Simulation summary

Within DFT (PBEsol), AgPdCaSi2(100) surface in I-4m2, No. 119 (10.5 Å thick layer) is found to have a density of states within about 0.2 eV of the Fermi level of 0.522 states/eV per atom.
Within HSE12s, the (110) surface of Fe4Ge in I4/m (8.7 Å film) is found to have a density of states within about 0.2 eV of the Fermi level of 0.203 states/eV per atom, a spin polarisation near the Fermi level of -8.95 % and a largest spin moment on one atom of 3.326 μB.
Within DFT (r2SCAN), a (11-20) slab of ZnAg2La (around 11 Å in thickness, indices relative to the ordered structure's axes, outermost Ag exchanged for Au) is found to have a density of states within about 0.2 eV of the Fermi level of 0.713 states/eV per atom.
Within WC, Zn2Au2La(100) surface in I4/mmm, No. 139 (8.2 Å thick layer) is found to have a density of states within about 0.2 eV of the Fermi level of 0.583 states/eV per atom.